DFT results

With PBEsol, we obtain for the (100) surface of Mg4In5Ga (P-1) (10.2 Å film) a work function φ of 3.79 eV.

Calculations on the (100) surface of Ru5Rh (C2/m) (4.7 Å film) with PBEsol yield a work function φ of 4.69 eV.

With r²SCAN, we obtain for the (001) facet of AgAu₂CuSn₂ (#71) (20.3 Å slab) a work function φ of 4.64 eV.

With PBEsol, we obtain for the (10-10) surface of Mg2Ni3P (P63/mmc) (4.2 Å film) a work function φ of 4.07 eV.

With r²SCAN, we obtain for the (10-10) surface of LaPdGa (P-62m) (6.2 Å film) a work function φ of 2.34 eV.

Calculations on the (100) facet of AuNiPdTi (#119) (11.5 Å slab) with HSE06 yield a work function φ of 4.42 eV.

With r²SCAN, we obtain for the (110) surface of TiMnFeAl (F-43m) (8.2 Å film) (remark: doubtful) a work function φ of 4.56 eV.

Calculations on the (101) facet of SnV (#139) (12.4 Å slab) with PBEsol yield a work function φ of 3.84 eV.

With HSE06, we obtain for a slab model of the (010) surface of AgAu₂GeSr (approximately 9 Å in thickness, {100}-oriented in the parent tetragonal frame, tin in place of the outermost germanium) a work function φ of 3.65 eV.

Calculations on the (001) facet of P₃Ru (#2) (10.9 Å slab) with SOGGA yield a work function φ of 5.08 eV.

Calculations on a slab model of the (110) surface of AlNZr₃ (ca. 10 Å thick, outermost aluminum exchanged for gallium) with r²SCAN yield a work function φ of 3.25 eV.

Calculations on the (100) facet of CGe₄Sn (#119) (7.6 Å thick hydrogen-passivated film) with LDA yield a work function φ of 4.04 eV.

Calculations on vanadium on the molybdenum site in a sheet of MoTe₂ (1 in every 12 substituted) with r²SCAN yield a work function φ of 5.09 eV.

With SOGGA, we obtain for the (11-20) surface of CoPt3 (R-3m) (8.2 Å film) a work function φ of 5.07 eV.

With PBEsol, we obtain for the (010) facet of CuGaZr (#62) (6.2 Å slab) a work function φ of 4.41 eV.

Calculations on the (001) surface of La2NiAu2 (C2/m) (10.5 Å film) with r2SCAN+rVV10 yield a work function φ of 3.00 eV.

With rVV10, we obtain for the (001) facet of Al₁₂Cr (#204) (7.5 Å slab) a work function φ of 4.09 eV.

Calculations on the (110) facet of AlNi₂V (#123) (7.5 Å slab) with LDA yield a work function φ of 4.76 eV.

Calculations on the (100) surface of V5Al3 (I4/mmm) (5.5 Å film) with HISS yield a work function φ of 4.31 eV.

With HSE06, we obtain for the (110) facet of Al₂Cu₄Sr₃ (#12) (16.0 Å slab) a work function φ of 2.89 eV.

Calculations on a slab model of the (010) surface of Ag₅Au₆Sn (approximately 9 Å in thickness, {11-20}-oriented with respect to the parent hexagonal axes) with HSE12 yield a work function φ of 4.29 eV.

With PBEsol, we obtain for the (100) facet of ordered PbS₀.₇₅Se₀.₂₅ (#59) (10.5 Å slab) (remark: doubtful) a work function φ of 4.25 eV.

With HSE06, we obtain for the (10-10) surface of CaZnGe (P-62m) (11.9 Å film) a work function φ of 2.73 eV.

With HSE06, we obtain for the (110) facet of Mo₄NbW₅ (#123) (4.5 Å slab) a work function φ of 4.64 eV.

Calculations on the (101̄0) facet of PtScY (#189) (18.3 Å slab) with SCAN+rVV10 yield a work function φ of 2.99 eV.

Calculations on a slab model of the (112̄0) surface of Bi₂HgSn (t_film ≈ 9 Å, surface ∥ parent {110}_cubic, outermost Hg → Mg) with PBEsol yield a work function φ of 4.17 eV.

Calculations on a free-standing 2D crystal of CoMnS₂ (#115) (3 ML) with r2SCAN+rVV10 yield a work function φ of 5.02 eV.

Calculations on the (010) facet of BaGaPd₂ (#59) (13.9 Å slab) with optPBE-vdW yield a work function φ of 3.71 eV.

Calculations on the (110) surface of Y2PdAg (P4/mmm) (19.8 Å film) with HSE06 yield a work function φ of 3.19 eV.

With PBEsol, we obtain for the (101) facet of Mn₅Ti₄W (#123) (11.6 Å slab) a work function φ of 3.80 eV.

With HSE06, we obtain for the (11-20) surface of Ba2RhNi2 (R-3m) (6.3 Å film) a work function φ of 2.47 eV.

Calculations on the (101̄1) facet of Pd₃Ta (#194) (13.2 Å slab) with r²SCAN yield a work function φ of 4.19 eV.